First-principles data

| Formula | Space group | Case | Functional | Remark | Workfunction [eV] |
|---|---|---|---|---|---|
| (100)-oriented monoclinic Mo3Ti4 surface | C2/m, monoclinic | 9.5 Å film | r2SCAN | - | 3.6 |
| (110)-oriented tetragonal AlAg4Sc5 surface | P4/mmm, tetragonal | 7.2 Å film | PBEsol | - | 3.7 |
| Nb2W5 | R-3m | (10-11) surface, 7.6 Å film | PBEsol | - | 4.0 |
| (10-10)-oriented hexagonal MnNbAs surface | P-62m, hexagonal | 16.7 Å film | HSE06 | not the ground state; doubtful | 3.9 |
| Ta3W2Mo | Cmmm | (010) surface, 6.8 Å film | r2SCAN | - | 4.8 |
| (10-10)-oriented trigonal Al2Ga3Y surface | P-3m1, trigonal | 15.7 Å film | PBEsol | - | 4.2 |
| (10-10)-oriented hexagonal GaRuMg2 surface | P63/mmc, hexagonal | 11.2 Å film | HSE06 | - | 3.6 |
| trigonal diiron silicide (Fe2Si) | P-3m1, trigonal | (11-20) face, 5.8 Å film | PBEsol | - | 5.0 |
| (110)-oriented tetragonal CuMo surface | P4/mmm, tetragonal | 7.2 Å film | PBEsol | - | 4.4 |
| PbBaI | - | neutral vacant Pb site (Va_Pb) in a sheet, 24-atom cell | r2SCAN | doubtful | 4.9 |
| (100)-oriented tetragonal PtBaGe3 surface | I4mm, tetragonal | 6.8 Å film | r²SCAN+SOC | - | 3.7 |
| (110)-oriented monoclinic Mo2Nb2CN3 surface | P2/m, monoclinic | 10.2 Å film | HSEsol | - | 3.8 |
| Y5CS5 | C2/m | (100) surface, 11.5 Å film | r²SCAN+rVV10 | - | 3.3 |
| LuScO2 | R-3m | (11-20) surface, 8.6 Å film | PBEsol | - | 2.7 |
| (100)-oriented monoclinic Mo2Ge3 surface | C2/m, monoclinic | 11.1 Å film | HSE06 | - | 4.9 |
| (11-20)-oriented hexagonal PtRhLa2P2 surface | P-6m2, hexagonal | 8.3 Å film | PBEsol | - | 3.7 |